Computed values

compound  space group  case  method  result
Zr6Rh7Ga16  Fm-3m  (111) surface, slab: large  RPBE  adsorption energy of H by RPBE -1.34 eV; adsorption energy of OH by RPBE -2.298 eV; adsorption energy of H less that of OH by RPBE 0.95 eV
stannite Cu2ZnGeSe4  I-42m  (001) surface  RPBE  adsorption energy of H by RPBE 0.73 eV; adsorption energy of S by RPBE 0.99 eV; adsorption energy of H less that of S by RPBE -0.25 eV